Computed values

amorphous InGaZnO4 of low density (5.24 g/cm³), Zn atom (neighbours O at 1.88, 1.92, 2.03 and 2.16 Å; nearest metal In at 3.09 Å; 3.86 Å from the defect) at an O vacancy (charge +2; the missing O was bonded to 3 In and 1 Zn; nearest metals In at 2.4 Å, In at 2.6 Å, Zn at 2.8 Å, In at 3.2 Å and Zn at 3.3 Å) by r2SCAN (remark: such values missed their lab check; a learned potential made the glass; includes a lasting rearrangement of the glass; the sign means little, as η is near 1) → quadrupole coupling C_Q of ⁶⁷Zn 30.0 MHz, field-gradient asymmetry η 0.98